First-principles data

## RhPt2Zn in P4/mmm, no. 123
r2SCAN meta-GGA results
mean Bader atomic volume of rhodium: 14.5 Å^3
mean Bader atomic volume of platinum: 16.6 Å^3
mean Bader atomic volume of zinc: 9.8 Å^3

## Sc2RuGa in P4/mmm, no. 123
r2SCAN meta-GGA results
absolute value of the nuclear quadrupole coupling constant of ruthenium: 68.9 MHz
highest nuclear quadrupole resonance frequency of ruthenium: 20.7 MHz
Ga-site Vzz: -1.15 ×10²¹ V/m²
electric field gradient asymmetry η at the gallium nucleus: 0.00
absolute value of the nuclear quadrupole coupling constant of gallium: 4.76 MHz
highest nuclear quadrupole resonance frequency of gallium: 2.38 MHz

## AgPdAsO6 in P-31c, no. 163
r2SCAN meta-GGA results
CBM effective mass: 1.90 mₑ

## RbLaSi(CN2)4 in I-4, no. 82
r2SCAN with spin–orbit coupling results
magnitude of the valence-band spin splitting: 0.00 meV
conduction-band spin splitting: 33 meV

## NH4Y(C2O4)(SO4)·H2O in P21/c, no. 14
r2SCAN+rVV10 results
formation energy per atom: -1.52 eV per atom

## LaMg2Bi3 in Pmc21, no. 26
r2SCAN+rVV10 results
number of 5d electrons per lanthanum atom in filled states: 2.1
number of 4f electrons per lanthanum atom in filled states: 0.2
mean energy of the filled lanthanum 4f states measured from the Fermi level: -1.49 eV
number of 6s electrons per bismuth atom in filled states: 1.8
mean energy of the filled bismuth 6s states measured from the Fermi level: -10.87 eV
number of 6p electrons per bismuth atom in filled states: 4.0

## In2CrTiF8 in P-1
r2SCAN+U+rVV10 results
splitting between the top valence band and the next same-spin band: 0.08 eV

## C10H10O3 in P-1, no. 2
HSE06 hybrid DFT results
calculated Eg (direct): 3.18 eV
calculated SOC-corrected band gap: 3.05 eV

## Y2Pd2O7 in Fd-3m
r2SCAN meta-GGA results
compression modulus: 200 GPa

## Ti4V2Al3C3 in C2/c, no. 15
r2SCAN meta-GGA results
(ρλ)_max (worst transport axis): 23.2 ×10⁻¹⁶ Ω m²

## C7H13FeNO9 in P-1, no. 2
r2SCAN+U+rVV10 results
stiffness matrix element C11: 27.9 GPa
stiffness matrix element C12: 17.3 GPa
stiffness matrix element C13: 22.1 GPa
stiffness matrix element C22: 65.5 GPa
stiffness matrix element C23: 27.4 GPa
stiffness matrix element C33: 47.2 GPa

## Sr3Ni2Cu4P6 in Immm, no. 71
r2SCAN meta-GGA results
energy width ΔE of the hyperbolic window: 0.00 eV
mean imaginary dielectric constant ε₂ due to interband transitions at wavelengths of 800 to 2500 nm: 27